{"compound": "Ni3Pt4", "space_group": "I4/mmm", "system": "(001) surface", "method": "r2SCAN", "γ_surf [J/m²]": 1.79}
{"compound": "La₅Sb₄S(310)", "space_group": "I4/m", "method": "r2SCAN+rVV10", "γ_surf [J/m²]": 0.68}
{"compound": "Sc₃Te₄(0001)", "space_group": "R3m", "method": "r2SCAN+rVV10", "γ_surf [J/m²]": 0.15}
{"compound": "NaCl-type scandium bismuthide(100)", "method": "r2SCAN", "γ_surf [J/m²]": 0.53}
{"compound": "Na6LiBa2", "space_group": "C2/m", "system": "(001) surface", "method": "r2SCAN+rVV10", "γ_surf [J/m²]": 0.28}
{"compound": "Fe₂MnGe₃(010)", "space_group": "Cmmm", "method": "r2SCAN", "γ_surf [J/m²]": 1.33}
{"compound": "W₁₃Ti₃(111)", "space_group": "Amm2", "method": "r2SCAN", "γ_surf [J/m²]": 3.21}
{"compound": "ScGeTe₄(021)", "space_group": "Cmc2₁", "method": "r2SCAN+rVV10", "γ_surf [J/m²]": 0.24}
{"compound": "Ga₉Pd₂Mg₃(123)", "space_group": "Immm", "method": "r2SCAN+rVV10", "γ_surf [J/m²]": 1.00}
{"compound": "Hf3Ti2Sb3", "space_group": "P63/mcm", "system": "(11-22) surface", "method": "r2SCAN", "γ_surf [J/m²]": 1.24}
{"compound": "Fe5Pt", "space_group": "Cmmm", "system": "(100) surface", "method": "r2SCAN", "γ_surf [J/m²]": 2.36}
{"compound": "Cu₃Sc(001)", "space_group": "I4/mmm", "method": "r2SCAN", "γ_surf [J/m²]": 1.65}